Calculated properties

PtCo₂Fe (C2/m) / PBEsol / average distance from the Pt site to its 14 nearest neighbors 2.687 Å